Simulation summary

## PbCaS2 in R-3m
PET-OMat-S (machine-learned potential) results
Voigt–Reuss–Hill shear modulus: 31.60 GPa
E_Hill: 79.18 GPa
elastic stiffness constant C11: 88.90 GPa
elastic stiffness constant C12: 26.73 GPa
elastic stiffness constant C13: 40.08 GPa
elastic stiffness constant C33: 91.13 GPa

## Hf2TiRu3Fe3Si3 in Imm2
SevenNet-0 (machine-learned potential) results
Voigt–Reuss–Hill shear modulus: 43.46 GPa
E_Hill: 121.7 GPa
Hill-averaged Poisson ratio: 0.400
polycrystalline longitudinal sound velocity: 5.143 km s⁻¹
shear sound speed (polycrystalline): 2.101 km s⁻¹
Debye temperature from elastic wave velocities: 297.5 K

## InGaAl3N5 in Imm2
DFT-PBEsol results
Voigt–Reuss–Hill shear modulus: 95.63 GPa
E_Hill: 244.5 GPa
Hill-averaged Poisson ratio: 0.279
hardness (Vickers, empirical estimate): 14.44 GPa
polycrystalline longitudinal sound velocity: 8.037 km s⁻¹

## LaTi2Si2N in I4/mmm
SevenNet-l3i5 (machine-learned potential) results
Voigt–Reuss–Hill shear modulus: 37.96 GPa
E_Hill: 103.3 GPa
elastic stiffness constant C11: 132.1 GPa
elastic stiffness constant C12: 114.3 GPa
elastic stiffness constant C13: 92.67 GPa
elastic stiffness constant C33: 295.6 GPa

## Co3SiAl2 in P4/mmm
HSE12 results
remark: doubtful
Voigt–Reuss–Hill shear modulus: 111.0 GPa
E_Hill: 266.1 GPa
elastic stiffness constant C11: 289.4 GPa
elastic stiffness constant C12: 95.60 GPa
elastic stiffness constant C13: 80.20 GPa
elastic stiffness constant C33: 240.6 GPa

## Hg2Zn3S2Te3 in Imm2
PET-MAD-S 1.6 (machine-learned potential) results
Voigt–Reuss–Hill shear modulus: 19.94 GPa
E_Hill: 52.99 GPa
Hill-averaged Poisson ratio: 0.329
polycrystalline longitudinal sound velocity: 3.504 km s⁻¹
shear sound speed (polycrystalline): 1.771 km s⁻¹
Debye temperature from elastic wave velocities: 196.4 K

## RbKCa2Sb2 in P4mm
DFT-PBEsol results
Voigt–Reuss–Hill shear modulus: 9.48 GPa
E_Hill: 24.49 GPa
elastic stiffness constant C11: 38.81 GPa
elastic stiffness constant C12: 4.65 GPa
elastic stiffness constant C13: 14.38 GPa

## Al2PBi in I-42d
DFT-r2SCAN results
Voigt–Reuss–Hill shear modulus: 37.73 GPa
E_Hill: 94.79 GPa
elastic stiffness constant C11: 99.75 GPa
elastic stiffness constant C12: 45.96 GPa
elastic stiffness constant C13: 48.46 GPa

## Cu2InGaSe4 in I-4
DFT-PBEsol results
Voigt–Reuss–Hill shear modulus: 25.87 GPa
E_Hill: 68.69 GPa
elastic stiffness constant C11: 87.30 GPa
elastic stiffness constant C12: 55.61 GPa
elastic stiffness constant C13: 56.00 GPa
elastic stiffness constant C33: 88.34 GPa

## Pb3Sn2SeTe4 in R3m
PET-OMAD-S (machine-learned potential) results
Voigt–Reuss–Hill shear modulus: 20.98 GPa
E_Hill: 53.94 GPa
elastic stiffness constant C11: 69.92 GPa
elastic stiffness constant C12: 19.85 GPa
elastic stiffness constant C13: 36.03 GPa
elastic stiffness constant C33: 53.87 GPa

## Ba2Mn2FeCoP4 in C222
PET-OMat-S (machine-learned potential) results
Voigt–Reuss–Hill shear modulus: 44.71 GPa
E_Hill: 110.4 GPa
ω_max(Γ) of the simulation cell: 399.0 cm⁻¹
ΔE_mix vs. I-4m2 BaMnCoP2 and I-4m2 BaMnFeP2: -0.616 meV per atom
Hill-averaged Poisson ratio: 0.235
polycrystalline longitudinal sound velocity: 4.799 km s⁻¹

## Ti2RuZn in P4/mmm
PET-OMat-S (machine-learned potential) results
Voigt–Reuss–Hill shear modulus: 66.72 GPa
E_Hill: 173.5 GPa
elastic stiffness constant C11: 261.6 GPa
elastic stiffness constant C12: 85.31 GPa
elastic stiffness constant C13: 112.2 GPa
elastic stiffness constant C33: 175.7 GPa